Crystal & Symmetry & System & Theory & Remark & Result \\
\hline
CHCHCHCHCHCHCCH* → CHCHCHCHCCH* + C$_{2}$H$_{2}$* on Al-terminated θ-CuAl$_{2}$(001) & - & - & rev-vdW-DF2 & not checked against measurements & reaction energy (each species adsorbed separately) 0.14 eV \\
perovskite SrTiO3 with 4 Ba for Sr in 8 formula units & - & one quasi-random cell, (001) film at -2% biaxial strain, space group P42mc, pseudocubic axes a ≤ b & LDA & not checked against measurements; for one orientation of the dopants; the cell is polar, so this may be a frozen ferroelectric's response; omits the quantum motion that keeps real SrTiO3 non-polar; includes local shifts around the defects & ionic polarization from formal charges 23.8 μC/cm² \\
clean W(110) & - & trimethylaluminium adsorbed on a full inhibitor layer of bis(dimethylamino)dimethylsilane (bound by SiMe2(NMe2)2 → SiC4H12N* + C2H6N*; 1.3 per nm²), less one molecule per cell,, supercell area 1.48 nm², p$_{gas}$ = 10 Pa & transition-state theory on rev-vdW-DF2//r²SCAN+rVV10 & not checked against measurements; with estimated vibrations & log10 of the equilibrium fractional coverage by the intact molecule, ignoring reactions (250 °C) 0.0 \\
loss of one H atom from adsorbed CH$_{3}$CH$_{2}$CH to the Mo(110) surface, leaving CH$_{3}$CH$_{2}$C* and H* & - & - & RPBE//rev-vdW-DF2 & - & activation barrier from the adsorbed reactant 0.11 eV \\
amorphous SiO$_{2}$ dried to 1.4 free OH per nm², with strained Si atoms exposed & - & reaction BCl3 → BCl2* + Cl*, A = 1.45 nm² per cell & optB88-vdW//r²SCAN+rVV10 & not checked against measurements; one patch of a glass that a learned potential made; the slab has a lower form & reaction energy (from the separated reactants to the adsorbed products) -1.85 eV \\
gaseous BMe2(SMe) & - & name: (methanethiolato)dimethylborane & ωB97M-V//ωB97X-D3(BJ) & - & S 3p share of the orbital emptied by vertical ionization 78 %; B 2p share of the orbital emptied by vertical ionization 10 %; H 1s share of the orbital emptied by vertical ionization 8 %; root-mean-square radius of the orbital emptied by vertical ionization 1.5 Å \\
NH$_{4}$⁺-assisted cleavage by F⁻ of the Si–O bond in a Si(OSiH$_{3}$)(OH)$_{2}$-OSiH$_{3}$ cluster representing SiO$_{2}$ in water & - & associative reaction path, 1 M etchant as a preformed complex, 3 added explicit waters & ωB97M-V/SMD//B3LYP-D4 & this method missed its lab check & Gibbs energy barrier at 25 °C (largest rise from the reactants or any minimum reached first) 64.5 kJ/mol; log10 of the Eyring rate per bond in s⁻¹ (25 °C, 1 mol/L of preassociated etchant) 1.5 \\
gaseous MoCp(allyl)⁺ & - & cation of: (allyl)(cyclopentadienyl)molybdenum & ωB97M-V//ωB97X-D3(BJ) & a ground state's spin is unsure & ground-state spin multiplicity 4 \\
ScHCl$_{2}$(ads) → ScCl$_{2}$(ads) + H(ads) on Al$_{3}$Sc(111) with mixed Al/Sc termination & - & - & rev-vdW-DF2 & this method missed its lab check & activation barrier from the adsorbed reactant 0.20 eV \\
rhombohedral LiNbO$_{3}$ & R3c & Sb substitutional on Li, atoms exchanged with reservoirs of the pure elements & rev-vdW-DF2 with HSE06 band edges & an unsure finite-size correction; not checked against measurements & formation energy with Fermi level in mid gap 1.32 eV; most stable charge with Fermi level in mid gap 4 e \\
appearance of Br⁺ from gaseous NbBr$_{2}$ under electron impact (co-products: NbBr + 2 e⁻) & - & - & r²SCAN-D4//ωB97X-D3(BJ) & not checked against measurements & thermochemical threshold energy at 0 K 16.15 eV \\
diamond cubic Si & - & C in an interstitial position, charge state 0, C_2v symmetry & RPBE at r²SCAN's lattice & - & bond length C-Si (the shortest at the defect, 64-site cell, one k-point) 1.750 Å \\
one Co atom on a free-standing octahedral (1T) HfS$_{2}$ monolayer missing one S atom from its upper face & - & where the adatom comes to rest after approaching the upper face & r²SCAN+rVV10 & this method missed its lab check & height above the sheet's mid-plane 1.79 Å \\
Si-terminated MoSi$_{2}$(10$\bar{1}$1) slab (hexagonal bulk structure) with PF$_{2}$ adsorbed & - & - & rev-vdW-DF2 & the surface itself rearranges & net Bader charge on the adsorbate -0.55 e; work function change on adsorption (one adsorbate per 1.07 nm²) 0.04 eV; highest harmonic wavenumber of the adsorbate 772 cm-1 \\
gas-phase dissociative electron attachment e⁻ + Cu(dmap) → Cu⁻ + dmap & - & dmap: 1-dimethylamino-2-propoxo & ωB97M-V//ωB97X-D3(BJ) & not checked against measurements & thermochemical threshold energy at 0 K 2.03 eV \\
gas-phase reaction Rh(Me-amd)(C2H4)2 → Rh(C2H4)2 + Me-amd & - & Me-amd: N,N'-dimethylacetamidinato & a collision-limit estimate on r²SCAN-D4//PBE0-D3(BJ) & not checked against measurements & log10 of an upper bound on the high-pressure rate constant in s⁻¹ (200 °C) -15.1; log10 of an upper bound on the high-pressure rate constant in s⁻¹ (300 °C) -9.1; log10 of an upper bound on the high-pressure rate constant in s⁻¹ (400 °C) -4.8 \\
reaction Ru(acac)2(CO)2(g) + 8 O2(g) → Ru(s) + 10 CO2(g) + 2 CO(g) + 7 H2(g) & - & acac: acetylacetonate & ωB97M(2) with measured sublimation enthalpies & the same calculation in ωB97M-V missed its lab check & reaction enthalpy at 298 K -30.74 eV \\
gas-phase OsS$_{2}$ fragmenting into OsS and atomic sulfur & - & - & CCSD(T)//ωB97X-D3(BJ) & not checked against measurements; some of this molecule's thresholds have a large triples correction & bond dissociation energy at 0 K 4.89 eV \\
amorphous InGaZnO4 (cooled at 270 K/ps) & - & Ga atom (bonded to 4 O at 1.82 to 1.89 Å), defect-free, quenched sample 5 & r2SCAN & such values missed their lab check; a learned potential made the glass & quadrupole coupling C_Q of ⁷¹Ga -15.7 MHz; field-gradient asymmetry η 0.75 \\
FSG dielectric (SiOF) with [F] = 7 at.% (Si$_{36}$F$_{8}$O$_{68}$) & - & reaction Si-F + HF → Si-F + HF of one molecule with one Si-F bond, at one 1.58 Å bond picked for a low transition state, with the attacked Si bonded to F at 1.58, O at 1.60, O at 1.61 and O at 1.61 Å, and the leaving F to Si at 1.58 Å, the 1st of 2 such & r²SCAN+rVV10 & this method missed its lab check on reaction energies; the glass is a bond-switching model; an exchange, so it measures only a rearrangement of the glass & free energy of reaction (each gas at 1 bar, with the by-product removed to the gas, 25 °C) 0.00 eV; free energy of reaction (each gas at 1 bar, with the by-product removed to the gas, 400 °C) 0.00 eV; free energy of reaction (each gas at 1 bar, with the by-product removed to the gas, 900 °C) 0.00 eV \\
isolated nickel adatom on an unsupported phosphorene monolayer & - & - & dielectric-dependent range-separated hybrid r²SCAN & such values missed their lab check & transition level above valence band (+1/0) 0.22 eV; transition level below conduction band (+1/0) 1.93 eV; transition level relative to the vacuum level (+1/0) -5.54 eV \\
HfPdGa & P$\bar{6}$2c & r2SCAN-relaxed structure & LAK + Boltzmann transport with a constant mean free path & not checked against measurements & transverse orbital magnetoresistance Δρ/ρ (averaged over three axes, with field times mean free path at 100 T nm) 2.1 %; transverse orbital magnetoresistance Δρ/ρ (averaged over three axes, with field times mean free path at 1000 T nm) 55 %; longitudinal orbital magnetoresistance Δρ/ρ (averaged over three axes, with field times mean free path at 100 T nm) 1.0 %; longitudinal orbital magnetoresistance Δρ/ρ (averaged over three axes, with field times mean free path at 1000 T nm) 26 % \\
clean Ir(111) & - & N atom (in C2H6N; bonded to 2 C, and to 2 Ir of the surface) of the adsorbed product of the step SiMe3* → SiMe2* + Me* (earlier: SiMe3(NMe2) dissociates at its bond to NMe2), adsorption density 0.98 nm⁻² & PBEsol ΔSCF on r²SCAN+rVV10 geometries & its lab check passed, but had no case like this; the product may have lower forms & core-level N 1s binding energy (from the Fermi level, calibrated to one measured line) 398.93 eV \\
AlF$_{2}$(ads) → AlF(ads) + F(ads) on CoAl(110) with mixed Al/Co termination & - & - & r²SCAN+rVV10//rev-vdW-DF2 & the same calculation in rev-vdW-DF2 missed its lab check; the slab's lower magnetic state isn't used & activation barrier from the adsorbed reactant 0.59 eV \\
($\bar{1}$11)-oriented monoclinic HfO$_{2}$ after surface hydroxylation (2.3 × 10¹⁴ terminal and 2.3 × 10¹⁴ bridging OH groups/cm²) & - & N atom (bonded to 2 C and Si, and to Hf of the surface) of intact adsorbed SiH(NMe2)3, adsorption density 0.76 nm⁻² & r²SCAN ΔSCF on r²SCAN+rVV10 geometries & its lab check passed, but had no case like this & core-level N 1s binding energy (from the vacuum level of the adsorbate-free surface, calibrated to one measured line) 404.08 eV \\
GaEt3 adsorbed on β-Si3N4(0001) with 6.0 F and 6.0 NH per nm² & - & intact molecule, surface coverage 0.67 nm^-2 & r²SCAN+rVV10 & - & deformation energy of the surface 0.02 eV; deformation energy of the adsorbate 0.04 eV; interaction energy of the deformed adsorbate and surface -0.83 eV; nonlocal dispersion term of the adsorption energy -0.49 eV \\
reaction RhOF$_{2}$(g) + e⁻ → RhOF⁺(g) + F(g) + 2e⁻ & - & - & PBE0-D3(BJ)//ωB97X-D3(BJ) & not checked against measurements & thermochemical threshold energy at 0 K 13.53 eV \\
HF/CoSi(100) with mixed Co/Si termination & - & - & optB88-vdW//rev-vdW-DF2 & the same calculation in rev-vdW-DF2 missed its lab check & adsorption energy (negative if bound) -0.28 eV \\
the gas-phase reaction B(iPr)Cl2 → BCl2 + iPr & - & - & a collision-limit estimate on ωB97M-V//PBE0-D3(BJ) & not checked against measurements & log10 of an upper bound on the high-pressure rate constant in s⁻¹ (200 °C) -26.9; log10 of an upper bound on the high-pressure rate constant in s⁻¹ (300 °C) -18.8; log10 of an upper bound on the high-pressure rate constant in s⁻¹ (400 °C) -13.1 \\
Nb & Im$\bar{3}$m & unsupported 2.97-nm-thick nanosheet with (111) faces, made, 31 monolayers & RPBE on rescaled r²SCAN geometries & this method missed its lab check on elements' work functions & work function 3.68 eV \\
aqueous-phase reaction of SiH(NH$_{2}$)$_{2}$–NHSiH$_{3}$ (hydrogen-rich nitride or polysilazane cluster model) with HF plus H$_{3}$O⁺ that breaks the Si–N bond & - & associative reaction path, 1 M etchant as a preformed complex, 3 added explicit waters & ωB97M-V/SMD//B3LYP-D4 & this method missed its lab check; probably overstates the barrier, as another protonated group would leave first; ωB97M-V's Si-N barriers are far below those from measured etch rates & gas-phase electronic part of the Gibbs energy barrier at 25 °C 17.3 kJ/mol; continuum solvation part of the Gibbs energy barrier at 25 °C 9.5 kJ/mol; zero-point part of the Gibbs energy barrier at 25 °C -5.3 kJ/mol; thermal enthalpy part of the Gibbs energy barrier at 25 °C -5.9 kJ/mol; entropic (-TΔS) part of the Gibbs energy barrier at 25 °C 10.5 kJ/mol \\
aqueous conversion of [Sn(C6H5N3)(OH)(H2O)2]⁺ (seesaw, singlet, ligand bound by 1 ring N, protonated at ring N) to [Sn(C6H5N3)(OH)(H2O)3]⁺ (square pyramidal, singlet, ligand bound by 1 ring N, protonated at ring N) & - & balanced by liquid water; ligand, in any protonation state: benzotriazole & ωB97M-V/SMD//B3LYP-D4 with 12 explicit outer waters and a learned potential's vibrations & not checked against measurements; unsure by about 10 kJ/mol & standard Gibbs energy change at 25 °C 27.0 kJ/mol \\